Calculated properties

Formula  Symmetry  System  Theory  Average nearest-neighbor distance [Å]  Separation of the film's two opposite outermost atomic planes [Å]  Closest atom–atom distance [Å]
ThCr2Si2-type Ru2BaAs2  No. 139  (101) surface plane, film 3.9 angstroms in thickness  r2SCAN  2.589  2.846  2.345
AuCa2O2Br  No. 166  (11-20) surface plane, film 7.5 angstroms in thickness  HSE06  2.213  6.348  1.992